Relaxed structures from a DFT study of N on B's site in BN (F-43m)

They can include metastable forms, forms that only their symmetry keeps from distorting, and reference structures, such as a clean host or a free molecule. Many lattices were held, and may come from another functional. Learned potentials proposed many of the starting structures, and made any amorphous part.

A supercell with the defect (47 B and 49 N atoms), relaxed in r2SCAN:
96
Lattice="7.2196 -3.6098 3.6098 7.2196 -1.8049 -5.4147 0 9.0245 -1.8049" pbc="T T T"
B 7.211 1.8 -5.425
B 9.025 3.612 -5.418
B 7.219 5.405 -5.416
B 5.403 7.201 -5.423
N 8.117 -0.907 -4.518
N 6.303 0.89 -4.537
N 9.911 0.905 -4.498
N 8.12 2.704 -4.51
N 6.317 4.491 -4.5
N 9.926 4.509 -4.513
N 4.509 6.305 -4.512
N 8.118 6.312 -4.513
B 5.37 1.784 -3.654
B 9.017 -1.805 -3.611
B 7.193 -0.039 -3.649
B 10.826 0.008 -3.611
B 9.014 1.834 -3.598
B 12.639 1.799 -3.617
B 7.244 3.601 -3.601
B 10.822 3.605 -3.606
B 5.414 5.406 -3.608
B 9.018 5.406 -3.607
B 3.607 7.216 -3.601
N 11.726 -2.704 -2.717
N 6.303 -0.926 -2.721
N 9.908 -0.887 -2.715
N 13.537 -0.904 -2.71
N 4.498 0.9 -2.721
N 8.046 0.878 -2.733
N 11.733 0.898 -2.711
N 6.289 2.633 -2.737
N 9.921 2.703 -2.698
N 13.535 2.696 -2.71
N 4.529 4.493 -2.706
N 8.121 4.503 -2.699
N 11.728 4.506 -2.715
N 2.746 6.315 -2.67
N 6.317 6.313 -2.709
N 6.947 1.542 -2.073
B 12.624 -3.618 -1.822
B 7.209 -1.816 -1.812
B 10.81 -1.803 -1.816
B 5.374 -0.039 -1.829
B 9.013 0.012 -1.778
B 12.629 -0.006 -1.811
B 3.603 1.805 -1.809
B 10.82 1.801 -1.804
B 1.803 3.617 -1.811
B 5.423 3.603 -1.778
B 3.624 5.417 -1.793
B 7.22 5.404 -1.805
B 1.816 7.227 -1.799
B 0.005 9.022 -1.807
B 9.021 3.604 -1.744
N 6.29 0.877 -0.979
N 9.919 -2.708 -0.91
N 4.507 -0.911 -0.901
N 8.119 -0.9 -0.906
N 11.712 -0.906 -0.92
N 2.712 0.914 -0.897
N 9.922 0.908 -0.902
N 0.902 2.709 -0.907
N 4.513 2.709 -0.9
N 2.71 4.51 -0.899
N 6.33 4.502 -0.904
N 9.958 4.542 -0.897
N 0.905 6.315 -0.902
N 4.527 6.314 -0.893
N 8.256 2.831 -0.772
B 10.822 -3.61 -0.002
B 5.416 -1.807 -0.002
B 9.022 -1.809 0
B 3.609 0.003 -0.001
B 7.246 0.011 -0.009
B 10.82 0.002 -0.004
B 1.799 1.808 0
B 5.423 1.835 -0.007
B 9.024 1.861 0
B 3.603 3.616 0.008
B 7.282 3.604 -0.004
B 5.424 5.408 -0.001
N 8.124 -2.707 0.9
N 2.713 -0.896 0.911
N 6.32 -0.887 0.884
N 9.925 -0.901 0.9
N 4.525 0.908 0.887
N 8.123 0.91 0.896
N 6.329 2.705 0.894
N 4.513 4.508 0.903
N 8.132 4.542 0.933
B 9.032 -3.606 1.813
B 3.611 -1.805 1.805
B 7.222 -1.804 1.797
B 5.415 0.005 1.797
B 7.221 1.806 1.796
N 6.319 -2.709 2.699

A supercell with the defect (47 B and 49 N atoms), relaxed in HSE06:
96
Lattice="7.2196 -3.6098 3.6098 7.2196 -1.8049 -5.4147 0 9.0245 -1.8049" pbc="T T T"
B 7.211 1.8 -5.425
B 9.025 3.612 -5.418
B 7.219 5.405 -5.415
B 5.403 7.201 -5.423
N 8.116 -0.907 -4.518
N 6.303 0.89 -4.537
N 9.91 0.905 -4.497
N 8.12 2.704 -4.511
N 6.317 4.49 -4.499
N 9.926 4.509 -4.513
N 4.509 6.305 -4.512
N 8.118 6.312 -4.513
B 5.37 1.784 -3.654
B 9.017 -1.805 -3.611
B 7.192 -0.039 -3.649
B 10.826 0.008 -3.611
B 9.012 1.832 -3.597
B 12.638 1.799 -3.617
B 7.243 3.598 -3.6
B 10.822 3.604 -3.606
B 5.414 5.405 -3.608
B 9.018 5.406 -3.607
B 3.607 7.216 -3.602
N 11.726 -2.703 -2.717
N 6.303 -0.926 -2.721
N 9.907 -0.886 -2.714
N 13.537 -0.904 -2.711
N 4.498 0.9 -2.722
N 8.039 0.881 -2.729
N 11.733 0.899 -2.711
N 6.292 2.626 -2.733
N 9.92 2.704 -2.698
N 13.535 2.696 -2.709
N 4.53 4.492 -2.705
N 8.122 4.502 -2.699
N 11.727 4.506 -2.715
N 2.746 6.315 -2.669
N 6.317 6.313 -2.708
N 6.946 1.539 -2.075
B 12.624 -3.618 -1.822
B 7.21 -1.816 -1.811
B 10.81 -1.802 -1.817
B 5.374 -0.039 -1.83
B 9.012 0.013 -1.779
B 12.629 -0.006 -1.811
B 3.603 1.805 -1.809
B 10.82 1.801 -1.804
B 1.803 3.616 -1.811
B 5.425 3.601 -1.778
B 3.625 5.415 -1.792
B 7.22 5.404 -1.804
B 1.816 7.226 -1.799
B 9.024 3.607 -1.744
N 6.293 0.88 -0.986
N 9.92 -2.708 -0.911
N 4.508 -0.911 -0.901
N 8.119 -0.9 -0.907
N 11.713 -0.906 -0.92
N 2.712 0.914 -0.897
N 9.922 0.909 -0.901
N 0.902 2.709 -0.907
N 4.513 2.708 -0.9
N 2.71 4.51 -0.899
N 6.33 4.501 -0.903
N 9.958 4.542 -0.897
N 0.905 6.315 -0.902
N 4.527 6.314 -0.893
N 8.258 2.833 -0.77
B 10.823 -3.609 -0.003
B 5.416 -1.807 -0.002
B 9.022 -1.809 -0.001
B 0.004 -0.002 -0.001
B 3.609 0.003 -0.001
B 7.245 0.012 -0.011
B 10.82 0.002 -0.004
B 1.799 1.807 0
B 5.424 1.834 -0.009
B 9.027 1.861 0.003
B 3.602 3.616 0.008
B 7.282 3.606 -0.001
B 5.424 5.407 -0.001
N 8.124 -2.707 0.9
N 2.713 -0.896 0.911
N 6.32 -0.886 0.884
N 9.925 -0.901 0.9
N 4.525 0.908 0.886
N 8.124 0.911 0.896
N 6.33 2.705 0.894
N 4.513 4.508 0.903
N 8.132 4.542 0.934
B 9.032 -3.606 1.813
B 3.61 -1.805 1.805
B 7.221 -1.803 1.796
B 5.415 0.005 1.797
B 7.221 1.806 1.796
N 6.318 -2.709 2.699

A supercell with the defect (47 B and 49 N atoms), relaxed in PBEsol:
96
Lattice="7.2196 -3.6098 3.6098 7.2196 -1.8049 -5.4147 0 9.0245 -1.8049" pbc="T T T"
B 7.212 1.8 -5.425
B 9.025 3.612 -5.417
B 7.219 5.405 -5.415
B 5.403 7.201 -5.423
N 8.117 -0.907 -4.519
N 6.304 0.891 -4.537
N 9.911 0.905 -4.497
N 8.12 2.704 -4.51
N 6.317 4.491 -4.499
N 9.926 4.509 -4.513
N 4.509 6.306 -4.511
N 8.119 6.312 -4.513
B 5.371 1.784 -3.654
B 9.017 -1.805 -3.612
B 7.192 -0.038 -3.648
B 10.826 0.007 -3.612
B 9.014 1.832 -3.596
B 12.638 1.799 -3.616
B 7.243 3.6 -3.598
B 10.823 3.605 -3.606
B 5.414 5.406 -3.607
B 9.019 5.407 -3.607
B 3.606 7.215 -3.603
N 11.726 -2.703 -2.717
N 6.304 -0.926 -2.72
N 9.907 -0.886 -2.715
N 13.537 -0.903 -2.71
N 4.498 0.901 -2.721
N 8.045 0.882 -2.728
N 11.734 0.899 -2.71
N 6.293 2.632 -2.732
N 9.922 2.705 -2.698
N 13.536 2.697 -2.709
N 4.53 4.492 -2.705
N 8.123 4.503 -2.699
N 11.728 4.507 -2.714
N 2.744 6.314 -2.671
N 6.318 6.314 -2.708
N 6.939 1.535 -2.079
B 12.624 -3.617 -1.822
B 7.21 -1.815 -1.811
B 10.81 -1.802 -1.817
B 5.374 -0.038 -1.83
B 9.014 0.014 -1.779
B 12.629 -0.006 -1.81
B 3.602 1.805 -1.809
B 10.821 1.802 -1.804
B 1.804 3.616 -1.81
B 5.426 3.603 -1.779
B 3.625 5.414 -1.792
B 7.221 5.405 -1.804
B 1.815 7.225 -1.8
B 0.003 9.023 -1.806
B 9.022 3.605 -1.749
N 6.294 0.881 -0.98
N 9.92 -2.707 -0.911
N 4.506 -0.912 -0.901
N 8.119 -0.9 -0.906
N 11.713 -0.905 -0.92
N 2.711 0.913 -0.897
N 9.923 0.909 -0.9
N 0.903 2.709 -0.907
N 4.513 2.708 -0.9
N 2.711 4.51 -0.899
N 6.33 4.502 -0.902
N 9.956 4.54 -0.898
N 0.905 6.315 -0.902
N 4.527 6.314 -0.893
N 8.248 2.822 -0.781
B 10.823 -3.609 -0.003
B 5.415 -1.807 -0.002
B 9.022 -1.808 -0.001
B 3.609 0.002 -0.002
B 7.245 0.013 -0.009
B 10.821 0.002 -0.003
B 1.799 1.807 0
B 5.425 1.833 -0.007
B 9.025 1.856 0.001
B 3.603 3.615 0.008
B 7.278 3.605 -0.003
B 5.423 5.407 -0.001
N 8.124 -2.707 0.9
N 2.713 -0.896 0.91
N 6.32 -0.886 0.884
N 9.925 -0.901 0.9
N 4.526 0.908 0.886
N 8.125 0.91 0.897
N 6.33 2.706 0.895
N 4.513 4.508 0.903
N 8.131 4.54 0.931
B 9.031 -3.606 1.812
B 3.61 -1.806 1.804
B 7.221 -1.803 1.797
B 5.415 0.005 1.798
B 7.221 1.806 1.796
N 6.319 -2.708 2.699

A supercell with the defect (47 B and 49 N atoms), relaxed in RPBE:
96
Lattice="7.2196 -3.6098 3.6098 7.2196 -1.8049 -5.4147 0 9.0245 -1.8049" pbc="T T T"
B 7.212 1.8 -5.425
B 9.025 3.612 -5.418
B 7.219 5.405 -5.415
B 5.403 7.201 -5.423
N 8.117 -0.907 -4.519
N 6.304 0.891 -4.537
N 9.911 0.905 -4.498
N 8.12 2.704 -4.51
N 6.317 4.491 -4.5
N 9.926 4.509 -4.513
N 4.509 6.306 -4.512
N 8.119 6.312 -4.513
B 5.371 1.784 -3.654
B 9.017 -1.805 -3.612
B 7.192 -0.038 -3.648
B 10.826 0.007 -3.612
B 9.015 1.832 -3.598
B 12.639 1.799 -3.616
B 7.243 3.602 -3.6
B 10.822 3.605 -3.606
B 5.414 5.406 -3.607
B 9.019 5.407 -3.607
B 3.606 7.216 -3.603
N 11.726 -2.703 -2.717
N 6.304 -0.926 -2.72
N 9.908 -0.887 -2.715
N 13.537 -0.903 -2.711
N 4.498 0.901 -2.721
N 8.051 0.879 -2.731
N 11.734 0.899 -2.71
N 6.291 2.638 -2.735
N 9.922 2.705 -2.698
N 13.535 2.697 -2.709
N 4.529 4.493 -2.705
N 8.122 4.503 -2.699
N 11.728 4.507 -2.714
N 2.744 6.314 -2.671
N 6.318 6.313 -2.708
N 6.942 1.538 -2.076
B 12.624 -3.618 -1.822
B 7.21 -1.815 -1.811
B 10.81 -1.802 -1.817
B 5.374 -0.038 -1.829
B 9.015 0.013 -1.779
B 12.629 -0.005 -1.81
B 3.602 1.806 -1.809
B 10.821 1.802 -1.804
B 1.803 3.616 -1.81
B 5.424 3.604 -1.779
B 3.625 5.415 -1.793
B 7.221 5.405 -1.804
B 1.815 7.225 -1.8
B 0.003 9.023 -1.806
B 9.022 3.605 -1.748
N 6.291 0.878 -0.974
N 9.92 -2.707 -0.911
N 4.506 -0.912 -0.901
N 8.119 -0.9 -0.907
N 11.712 -0.905 -0.921
N 2.712 0.913 -0.897
N 9.922 0.909 -0.901
N 0.903 2.709 -0.907
N 4.513 2.708 -0.9
N 2.71 4.51 -0.899
N 6.33 4.502 -0.903
N 9.956 4.54 -0.898
N 0.905 6.315 -0.902
N 4.527 6.314 -0.893
N 8.249 2.823 -0.78
B 10.823 -3.609 -0.003
B 5.416 -1.807 -0.002
B 9.022 -1.808 -0.001
B 3.609 0.002 -0.001
B 7.245 0.012 -0.008
B 10.821 0.002 -0.003
B 1.799 1.807 0
B 5.424 1.833 -0.006
B 9.025 1.858 0.001
B 3.603 3.615 0.008
B 7.279 3.604 -0.003
B 5.423 5.407 -0.001
N 8.124 -2.707 0.9
N 2.713 -0.896 0.911
N 6.32 -0.887 0.885
N 9.925 -0.901 0.9
N 4.525 0.908 0.887
N 8.124 0.91 0.896
N 6.329 2.706 0.894
N 4.513 4.508 0.903
N 8.131 4.54 0.932
B 9.031 -3.606 1.812
B 3.61 -1.806 1.804
B 7.221 -1.803 1.797
B 5.415 0.005 1.798
B 7.221 1.806 1.796
N 6.319 -2.709 2.7
